When the reaction acetone → C3H5O* + H* (by C-H scission, on the surface's metal atoms) on clean TiN(100) (10 Pa gas pressure, 1.16 nm² cell) is calculated with transition-state theory on r2SCAN+rVV10 (remark: this method missed its lab check on sticking probabilities; assumes that the H is carried off), the log10 of the net rate per site in s⁻¹ at 150 °C, ignoring competing reactions is 1.9, the log10 of the net rate per site in s⁻¹ at 250 °C, ignoring competing reactions is 2.2, the log10 of the net rate per site in s⁻¹ at 350 °C, ignoring competing reactions is 1.8 and the log10 of the net rate per site in s⁻¹ at 450 °C, ignoring competing reactions is 1.5.
When the reaction [C2H5O]* + HfCl4 → Cl* + [C2H5O]HfCl3 at a full inhibitor layer of ethanol (bound by EtOH + OH* → C2H5O* + H2O; 4.7 per nm²) on a-Ta2O5 (4.7 OH/nm²) (10 Pa gas pressure, 1.27 nm² cell) is calculated with transition-state theory on optB88-vdW//r2SCAN+rVV10 (remark: not checked against measurements; from a constrained structure, not a true saddle; in the adsorbed product the ligand only bridges to the surface; one patch of a glass that a learned potential made; the products lie above the transition state; the slab has a lower form; the top may be a constrained point on the way into the layer; with estimated vibrations), the log10 of the net rate per site in s⁻¹ at 150 °C, ignoring competing reactions is 2.5, the log10 of the net rate per site in s⁻¹ at 250 °C, ignoring competing reactions is 1.9 and the log10 of the net rate per site in s⁻¹ at 350 °C, ignoring competing reactions is 1.6.
When the reaction Ru(tmm)(CO)3 → Ru(tmm)(CO)2* + CO (Ru(tmm)(CO)3 = tricarbonyl(trimethylenemethane)ruthenium) at a full inhibitor layer of bis(dimethylamino)dimethylsilane (bound by SiMe2(NMe2)2 + H* → SiC4H12N* + C2H7N; 1.7 per nm²), less one molecule per cell, on a-HfO2 (6.7 OH/nm²) (10 Pa gas pressure, 1.19 nm² cell) is calculated with transition-state theory on HSE06-D3(BJ)//r2SCAN+rVV10 (remark: not checked against measurements; a spectator ligand has slipped on or left its metal; one patch of a glass that a learned potential made; with estimated vibrations), the log10 of the net rate per site in s⁻¹ at 150 °C, ignoring competing reactions is -9.0, the log10 of the net rate per site in s⁻¹ at 250 °C, ignoring competing reactions is -7.2 and the log10 of the net rate per site in s⁻¹ at 350 °C, ignoring competing reactions is -6.0.
We ran transition-state theory on HSE06-D3(BJ)//r2SCAN+rVV10 on the reaction Mo(CO)6 → Mo(CO)5* + CO at a full inhibitor layer of trimethoxy(propyl)silane (bound by Si(nPr)(OMe)3 + H* → SiC5H13O2* + CH4O; 2.8 per nm²), less one molecule per cell, on a-SiO2 (4.1 OH/nm²) (10 Pa gas pressure, 1.45 nm² cell) (remark: not checked against measurements; one patch of a glass that a learned potential made; the slab has a lower form; with estimated vibrations) and found that its log10 of the net rate per site in s⁻¹ at 150 °C, ignoring competing reactions is -8.0, its log10 of the net rate per site in s⁻¹ at 250 °C, ignoring competing reactions is -6.6 and its log10 of the net rate per site in s⁻¹ at 350 °C, ignoring competing reactions is -5.7.
We ran transition-state theory on r2SCAN+rVV10 on the reaction [C5H7N2]* + Ru(tmm)(CO)3 → [C5H7N2]Ru(tmm)(CO)2* + CO (Ru(tmm)(CO)3 = tricarbonyl(trimethylenemethane)ruthenium) at a full inhibitor layer of 1,3-dimethylimidazol-2-ylidene (bound by IMe → C5H7N2* + ½ H2; 3.4 per nm²) on bare Cu(111) (1.48 nm² cell, gas at 10 Pa) (remark: not checked against measurements; from a constrained structure, not a true saddle; the final products' energy is unknown; with estimated vibrations) and found that its log10 of the net rate per site in s⁻¹ at 150 °C, ignoring competing reactions is -43.1, its log10 of the net rate per site in s⁻¹ at 250 °C, ignoring competing reactions is -35.0 and its log10 of the net rate per site in s⁻¹ at 350 °C, ignoring competing reactions is -29.4.
We ran transition-state theory on rev-vdW-DF2//r2SCAN+rVV10 on the reaction Hf(NMe2)4 → C8H23HfN4* + H* (by C-H scission; Hf(NMe2)4 = tetrakis(dimethylamido)hafnium) at a full inhibitor layer of trimethoxy(propyl)silane (bound by Si(nPr)(OMe)3 → SiC6H15O3* + ½ H2; 1.9 per nm²) on bare Ru(0001) slab (10 Pa gas pressure, 1.57 nm² cell) (remark: not checked against measurements; assumes that the H is carried off; with estimated vibrations) and found that its log10 of the net rate per site in s⁻¹ at 150 °C, ignoring competing reactions is -15.6, its log10 of the net rate per site in s⁻¹ at 250 °C, ignoring competing reactions is -13.9 and its log10 of the net rate per site in s⁻¹ at 350 °C, ignoring competing reactions is -12.7.
We ran transition-state theory on optB88-vdW//r2SCAN+rVV10 on the reaction Hf(NMe2)4 → C8H23HfN4* + H* (by C-H scission; Hf(NMe2)4 = tetrakis(dimethylamido)hafnium) at a full inhibitor layer of trimethoxy(propyl)silane (bound by Si(nPr)(OMe)3 → SiC5H13O2* + CH2O* + ½ H2; 2.0 per nm²) on bare Mo(110) slab (10 Pa gas pressure, 1.54 nm² cell) (remark: not checked against measurements; assumes that the H is carried off; the inhibitors move aside, over an unknown barrier; with estimated vibrations) and found that its log10 of the net rate per site in s⁻¹ at 150 °C, ignoring competing reactions is -7.8, its log10 of the net rate per site in s⁻¹ at 250 °C, ignoring competing reactions is -7.5 and its log10 of the net rate per site in s⁻¹ at 350 °C, ignoring competing reactions is -7.3.
When the reaction PCl3 → PCl2* + Cl* (opening one of the surface's Si-Si bonds) on 2×1-reconstructed Si(100) with both atoms of each dimer terminated by one Cl apiece (10 Pa gas pressure, 1.18 nm² cell) is calculated with transition-state theory on HSE06-D3(BJ)//r2SCAN+rVV10 (remark: r2SCAN+rVV10 missed its lab check on sticking probabilities; the product can fall back, so it assumes a further step that takes 1 s), the log10 of the net rate per site in s⁻¹ at 150 °C, ignoring competing reactions is -25.7, the log10 of the net rate per site in s⁻¹ at 250 °C, ignoring competing reactions is -23.3, the log10 of the net rate per site in s⁻¹ at 350 °C, ignoring competing reactions is -21.7 and the log10 of the net rate per site in s⁻¹ at 450 °C, ignoring competing reactions is -20.5.
When the reaction [C4H9S]* + MoO2Cl2 → Cl* + [C4H9S]MoO2Cl at a full inhibitor layer of butanethiol (bound by BuSH + OH* → C4H9S* + H2O; 3.0 per nm²), less one molecule per cell, on hydroxylated ZrO2(-111) in the monoclinic phase, with 4.5 bridging OH/nm² (10 Pa gas pressure, 1.33 nm² cell) is calculated with transition-state theory on HSE06-D3(BJ)//r2SCAN+rVV10 (remark: not checked against measurements; no saddle was found; the adsorbed product is only the whole precursor, with a bridging ligand; the products lie above the transition state; with estimated vibrations), the log10 of the net rate per site in s⁻¹ at 250 °C, ignoring competing reactions is -6.0, the log10 of the net rate per site in s⁻¹ at 400 °C, ignoring competing reactions is -0.1 and the log10 of the net rate per site in s⁻¹ at 550 °C, ignoring competing reactions is 3.4.
We ran transition-state theory on ωB97M-V//r2SCAN+rVV10 on the reaction C3H7Cl2Si* + H2O → C3H8Cl2OSi + H* at a full inhibitor layer of trichloro(propyl)silane (bound by Si(nPr)Cl3 + H* → SiC3H7Cl2* + HCl; 2.6 per nm²) on a-Si3N4 with 4.3 NH2/nm² and 4.3 NH/nm² (10 Pa gas pressure, 1.16 nm² cell) (remark: r2SCAN+rVV10 missed its lab check on layers' densities and losses; a higher saddle may lie on the way; its edge-sharing tetrahedra may be unusually reactive; one patch of a glass that a learned potential made; the loss may only thin the layer; the slab has a lower form) and found that its log10 of the net rate per site in s⁻¹ at 150 °C, ignoring competing reactions is -10.1, its log10 of the net rate per site in s⁻¹ at 250 °C, ignoring competing reactions is -8.0, its log10 of the net rate per site in s⁻¹ at 350 °C, ignoring competing reactions is -6.6 and its log10 of the net rate per site in s⁻¹ at 450 °C, ignoring competing reactions is -5.6.
We ran transition-state theory on optB88-vdW//r2SCAN+rVV10 on the reaction [C4H7O]* + Hf(OtBu)4 → OtBu* + [C4H7O]Hf(OtBu)3* (Hf(OtBu)4 = tetrakis(tert-butoxo)hafnium) at a full inhibitor layer of butanal (bound by butanal → C4H7O* + ½ H2; 4.0 per nm²), less one molecule per cell, on bare W(110) (1.48 nm² cell, gas at 10 Pa) (remark: not checked against measurements; from a constrained structure, not a true saddle; the final products' energy is unknown; with estimated vibrations) and found that its log10 of the net rate per site in s⁻¹ at 150 °C, ignoring competing reactions is -26.8, its log10 of the net rate per site in s⁻¹ at 250 °C, ignoring competing reactions is -23.0 and its log10 of the net rate per site in s⁻¹ at 350 °C, ignoring competing reactions is -20.5.
When the reaction C6H4N3* + H2 → benzotriazole + H* at a full inhibitor layer of benzotriazole (bound by benzotriazole + OH* → C6H4N3* + H2O; 3.6 per nm²) on amorphous Al2O3 with 7.2 OH per nm² (1.11 nm² cell, gas at 10 Pa) is calculated with transition-state theory on rev-vdW-DF2//r2SCAN+rVV10 (remark: r2SCAN+rVV10 missed its lab check on layers' densities and losses; includes a surface proton's move; one patch of a glass that a learned potential made; other bonds change too; the loss may only thin the layer; the slab has a lower form), the log10 of the net rate per site in s⁻¹ at 150 °C, ignoring competing reactions is -16.9, the log10 of the net rate per site in s⁻¹ at 250 °C, ignoring competing reactions is -13.2, the log10 of the net rate per site in s⁻¹ at 350 °C, ignoring competing reactions is -10.7 and the log10 of the net rate per site in s⁻¹ at 450 °C, ignoring competing reactions is -8.9.